First-principles data

formula & space group & system & method & remark & result \\
\hline
AuGa2Pt2 & P4/mbm & (100) surface plane, 7.4 Å film & r2SCAN+D3(BJ)-ATM & - & density of states within about 0.2 eV of the Fermi level 0.320 states/eV per atom \\
HfPdNiAl & P-3m1 & (11-20) surface, 10.4 Å film & DFT-PBEsol & - & work function 4.46 eV \\
AuCaSr2 & Pnma & (010) surface plane, 15.5 Å film & DFT-r2SCAN & - & surface energy 0.46 J/m2 \\
CsO3P & Pnma & neutral Cs monovacancy, 40-atom cell & DFT-PBEsol & doubtful: the cell isn't fully relaxed & theoretical widest gap near the Fermi level 5.070 eV; theoretical gap between filled and empty levels 0.000 eV \\
ordered Cd0.5Zn0.5S & Pmc21 & - & GW (G0W0 from PBEsol) & - & theoretical band gap 2.45 eV \\
La9MgSn2 & P4/mmm & neutral Sn monovacancy, 24-atom cell, from the pure elements & SevenNet-0 (machine-learned potential) & - & formation energy 2.60 eV \\
FeAg3F7 & Cmmm & Br substituting for F (2-fold site), 7.14% Br & HSE12s & not the ground state & net spin moment of the cell 8 μB; largest spin moment on one atom 4.284 μB \\
Mn2Pt3Ti & Cmmm & - & DFT-r2SCAN & not the ground state; doubtful & bulk modulus 180 GPa \\
MoNTa & P4/nmm & - & DFT-PBEsol & - & density of states within about 0.4 eV of the Fermi level 0.286 states/eV per atom \\
Ba2Pd4GaSb3 & P-4m2 & neutral Sb vacancy (4-fold site), 30-atom cell, from the pure elements & AM05 & doubtful: it includes the strain energy of another functional's geometry & formation energy 2.57 eV \\
FeCoNi3 & Cmcm & - & DFT-PBEsol & without LO-TO splitting & highest zone-center phonon 289 cm-1 \\
CaGa4Ni & Pmma & neutral Ca self-interstitial, 24-atom cell & DFT-r2SCAN & - & density of states within about 0.4 eV of the Fermi level 0.318 states/eV per atom \\